Computed values

Hf on Sn's site in rutile SnO2 in P42/mnm was studied in HSE06 hybrid DFT, where its Hf–O nearest-neighbour bond length for charge 0 equals 2.09 Å and its distance of the Hf atom from the lattice site, charge 0 equals 0.00 Å. Hf incorporated on the Ba sublattice in tetragonal perovskite TiBaO₃ was studied in HSE06 hybrid DFT (remark: the perfect host is probably unstable at 0 K), where its Hf–O nearest-neighbour bond length for charge +2 equals 2.01 Å, its distance of the Hf atom from the lattice site, charge +2 equals 0.87 Å, its Hf–O nearest-neighbour bond length for charge +1 equals 2.01 Å and its distance of the Hf atom from the lattice site, charge +1 equals 0.87 Å.